Computed values

initially bare Si(100), with buckled dimers (p(2×2)), then modified (added HCl: 3.4 per nm²), recoil ejection of SiCl from the surface, kick along the outward normal to the group SiCl as a whole, which has 3 Si-Si bonds to the surface and whose Si lies 1.95 Å below the highest atom, 1.18 nm² cell at 0 K, one trajectory after a recoil of 10.13 eV | r2SCAN molecular dynamics | gain in potential energy (at 111.53 fs): 7.85 eV | gain in potential energy (at 142.33 fs): 8.11 eV
clean Pt(111), one impact of a neutral 6.8 eV Xe atom, projectile launched 30° from the normal, aimed to miss one top-layer platinum atom by 1.53 Å and another by 1.72 Å, 0 K substrate, depths taken from the highest host atom, negative above it | r2SCAN molecular dynamics (remark: one trajectory, not a mean) | gain in potential energy (at 1.3 fs): -0.07 eV | gain in potential energy (at 24 fs): -0.11 eV | gain in potential energy (at 44.4 fs): -0.06 eV | gain in potential energy (at 65.1 fs): 0.39 eV | gain in potential energy (at 87.5 fs): 2.47 eV | gain in potential energy (at 92.8 fs): 2.96 eV